Computed values

| formula | case | functional | remark | ω_harm [cm^-1] | harmonic wavenumber ν̃ of the deuterated analogue (D instead of H) [cm^-1] |
|---|---|---|---|---|---|
| α-cristobalite SiO2(101) surface with 4.9 single silanol groups per nm² | band of the O-H stretch of hydrogen-bonded OH bonded to Si (the lower in wavenumber of 2 such; one mode per cell) at the reacting site after the step O-H* + SiMe3(NC4H8) → O-SiMe2(NC4H8)* + CH4, 1.6 nm² cell | r2SCAN+rVV10 | such values missed their lab check in r2SCAN+rVV10; the product may have lower forms | 2354 | 1740 |